{"formula": "hexagonal CaCuP", "sg": "P6₃/mmc, No. 194", "case": "(0001) face, terminated by a half layer of Ca over CuP", "xc": "DFT (r2SCAN)", "electron work function [eV]": 2.04}
{"formula": "Na11Li5Ba14N6", "sg": "F-43m", "case": "(111) surface, ending in 3 Na over 3 Li", "xc": "DFT (r2SCAN)", "electron work function [eV]": 2.49}
{"formula": "orthorhombic palladium(IV) fluoride", "sg": "Fdd2, No. 43", "case": "substitutional sulfur impurity at the fluorine site (SF), crystallographic site 16b, atomic coordinates (0.11, 0.09, 0.78)", "xc": "r2SCAN with HSE06 band edges", "remark": "further charges may be stable", "number of unpaired electrons in the +1 charge state": 2, "number of unpaired electrons in the 0 charge state": 1}
{"formula": "BaLaBi2S6", "sg": "P21/c", "case": "(010) surface, ending in 2 S over LaBi and, on the other side, ending in BaS over BaS", "xc": "r2SCAN+rVV10", "mean E_surf [J/m^2]": 0.73, "mean tensile surface stress averaged over in-plane directions [N/m]": 0.1}